Calculated properties

PET-MAD-S 1.6 (machine-learned potential) predicts that Cs3GaF6 (space group R-3) has an E_form of -3.1 eV per atom.
optB88-vdW gives Hf2TiTe6 (space group C2/m) (remark: doubtful: it includes the strain energy of another functional's geometry) an E_form of -0.8 eV per atom.